DFT results

Crystal	Case	Functional	Remark	Result
gaseous Ta(OH)	name: hydroxotantalum	ωB97M-V//ωB97X-D3(BJ)	a ground state's spin is unsure	energy of the relaxed cation relative to the cation at the neutral geometry -0.07 eV
4H-silicon carbide	nearest-neighbor N_C–O_C pair, 4H polytype, charge 0, spin 1/2, on the hexagonal site of C and the quasi-cubic site of C, about Cs symmetry, nucleus: C with 4 Si at 1.89 to 1.91 Å, 3.4 Å from the atom with the most spin	DFT-HSE06	this charge is never the stable one	¹³C Fermi contact term a 12.2 MHz; ¹³C anisotropic hyperfine parameter b (A∥ = a + 2b) 0.35 MHz; integrated spin magnetization in the atom's Voronoi volume 0.002 electrons; integrated s spin density inside the atomic PAW sphere 0.002 electrons
c-silicon	nearest-neighbor Au_Si–C_Si pair, total spin moment of 0 μB in the +1 charge state and 1 μB in the 0 charge state	HISS	such barriers missed their lab check, and real ones can be far lower	activation barrier for capture of an electron at charge +1, Marcus model 1.82 eV; classical barrier for hole capture at charge state 0 (configuration-coordinate diagram) 0.15 eV; Eb (Marcus), hole capture, q = 0 0.10 eV
OH-terminated amorphous SiO2 (4.1 OH nm⁻²)	reaction O-[C3H9Si]* + Hf(MeCp)2Me(OMe) → O-Hf(MeCp)2(OMe)* + [C3H9Si]Me (Hf(MeCp)2Me(OMe) = methoxo(methyl)bis(methylcyclopentadienyl)hafnium) at a full inhibitor layer of (dimethylamino)trimethylsilane (bound by SiMe3(NMe2) + H* → SiC3H9* + C2H7N; 2.8 per nm²), less one molecule per cell,, at a gas pressure of 10 Pa, in a 1.45 nm² simulation cell	transition-state theory on HSE06-D3(BJ)//r2SCAN+rVV10	not checked against measurements; a spectator ligand has slipped on or left its metal; an unconfirmed saddle; one patch of a glass that a learned potential made; the separated products may be too high; the slab has a lower form; with estimated vibrations	log10 of the net rate per site in s⁻¹ at 150 °C, ignoring competing reactions -21.0; log10 of the net rate per site in s⁻¹ at 250 °C, ignoring competing reactions -17.8; log10 of the net rate per site in s⁻¹ at 350 °C, ignoring competing reactions -15.6
a shorted capacitor of polar (Pca21) ZrO2 (001) between Mo-ended MoN(0001) electrodes	8 cation planes thick, NiAs-type MoN strained to fit the film, abrupt single-domain model, polarization counted from cubic fluorite	RPBE on r2SCAN+rVV10 geometries	the same calculation in HSE06 missed its lab check; the electrode is strained by up to 7.6%	conduction-band offset from the electrode Fermi level (P away from the interface) 1.02 eV; n-type SBH (polarization into the interface) 1.70 eV; p-type SBH (polarization away from the interface) 2.93 eV; hole injection barrier at the electrode to which the polarization points 2.25 eV
antipolar Pbca ZrO2 (100) slab in vacuum (6 cation layers)	Miller indices referred to a 10.1 × 5.3 × 5.1 Å cell, 3 H2O adsorbed per 27 Å² surface cell on each side	r2SCAN+rVV10	not checked against measurements	E_rel w.r.t. monoclinic P21/c bulk and H2O(g) at 0 K -120.7 meV per cation; relative energy of the parent bulk polymorph, referenced to bulk monoclinic P21/c 21.0 meV per cation
gaseous BH(OH)2⁺	doublet, cation of: dihydroxyborane	ωB97X-D3(BJ)	-	center-to-ligand B-H separation 1.371 Å; center-to-ligand B-O separation 1.302 Å; minimum H-B-O angle 109 °; widest angle at boron between B–H and B–O bonds 110 °; θ(O–B–O) 141 °
low-density non-crystalline InGaZnO4 (mass density 5.24 g/cm³)	O atom (bonded to 2 Ga and 1 Zn; to 1 In, 2 Ga and 1 Zn without the defect; 3.11 Å from the defect) at an O vacancy holding one H (charge -1; as H on metal; the missing O was bonded to 2 In and 1 Zn; nearest metals In at 1.6 Å, In at 1.8 Å, Zn at 2.2 Å, Zn at 2.6 Å and In at 3.4 Å)	HSE06 on r2SCAN geometries	such values missed their lab check; a learned potential made the glass; metals trap two of the electrons, and in HSE06 such forms are almost never as stable as charge +1	¹⁷O quadrupolar coupling constant C_Q 4.49 MHz